Calculated properties

r²SCAN predicts that Pt diffusing by the vacancy mechanism in hexagonal hafnium diboride (HfB<sub>2</sub>) (#191) (substitutional on the Hf site, paired with V_Hf) has a Bader charge on Pt in the most stable configuration of -0.36 e, a magnetic moment of Pt in the lowest-energy state of 0 μB, a relaxation volume Ω<sub>rel</sub> of the lowest-energy state of -1.2 Å³, a minimum Pt-B distance in the ground state of 2.18 angstrom and a minimum Pt-Hf distance in the ground state of 2.82 angstrom.